When Ag(001) on top of MgSiN2(010) is calculated with r2SCAN+rVV10 (remark: this method failed its lab check), the W_sep is 0.97 J m⁻², the interfacial work of adhesion (bounded above by 2γ of the metal) is 0.97 J m⁻² and the θc is 104 degrees.
We ran r2SCAN+rVV10 on tetragonal Ba2ZrO4(001)/tetragonal SnO2(110) and found that its W_sep is 1.04 J m⁻², its closest atomic contact across the interface is 1.95 Å and its interfacial dipole energy is -2.57 eV.
We ran r²SCAN on largely disordered Pt3Lu on amorphous HfO2 with 2 O/nm² between them (remark: a learned potential made the glass) and found that its workfunction of the detached gate metal is 3.962 eV and its unrelaxed work of separation is 4.030 J m⁻².
When the junction between In0.75Al0.25Sb and In0.875Ga0.125As0.0625Sb0.9375, coherently strained to (001)-oriented In0.75Al0.25Sb is calculated with HSE06+SOC (remark: a layer has next to no gap), the electron barrier from In0.75Al0.25Sb into In0.875Ga0.125As0.0625Sb0.9375 is -0.400 eV, the hole barrier from In0.75Al0.25Sb into In0.875Ga0.125As0.0625Sb0.9375 is -0.095 eV, the calculated bandgap of In0.75Al0.25Sb is 0.529 eV and the calculated bandgap of In0.875Ga0.125As0.0625Sb0.9375 is 0.035 eV.
We ran r²SCAN on the crystalline MoAlN2–a-HfSiO4 interface, interfacial oxygen 4.5 nm⁻² (remark: a learned potential made the glass) and found that its workfunction of the detached gate metal is 5.482 eV.
We ran r2SCAN+rVV10 on NaCl-type ThP(100)/cubic ScAuSn(100) (remark: this method failed a lab check: work of separation) and found that its W_sep is 1.35 J m⁻².
We ran r²SCAN on the amorphous-SiO2/mostly crystalline HfO2 interface with an oxide layer of Ta and Zr in a 75:25 ratio (remark: a learned potential made the glass) and found that its ΔVT is -0.092 V, its added thickness is 3.145 Å and its relative energy per cation (crystalline oxide = 0) is 0.218 eV.
We ran r2SCAN+rVV10 with HSE06 band edges on P-3m1 Ag2F(10-10) on R3m BaTiO3(11-20) (remark: this method failed a lab check: a barrier's change between two metals on one substrate) and found that its n-type Schottky barrier is 1.77 eV and its p-type Schottky barrier is 1.89 eV.
We ran r2SCAN+rVV10 on α-Ta(110)/cubic ZnS(110) and found that its closest atomic contact across the interface is 2.47 Å and its interfacial dipole energy is 0.88 eV.
When tetragonal TiAlN2(001) [rock salt (100)]/rhombohedral HgIn(01-12) is calculated with r2SCAN+rVV10, the W_sep is 1.35 J m⁻², the closest atomic contact across the interface is 2.88 Å and the work function difference (TiAlN2 minus HgIn) is -2.28 eV.
We ran r2SCAN+rVV10 on I41/amd HfSiO4(110) on Fm-3m NbN(100) (remark: an idealized interface; this method failed its lab check) and found that its inverse interfacial capacitance density in the static limit is -0.4 m²/F and its ΔEOT (relaxed ions) is -0.1 Å.
We ran r2SCAN with HSE06 band edges on the TaC/Si(111) interface (remark: this method failed its lab check) and found that its n-type Schottky barrier is 0.44 eV and its p-type Schottky barrier is 0.68 eV.